crystal	symmetry	theory	minimum In–S interatomic distance [Å]	minimum Au–In interatomic distance [Å]
AuIn$_4$S$_3$	Pmmn	r²SCAN+rVV10	2.55	2.65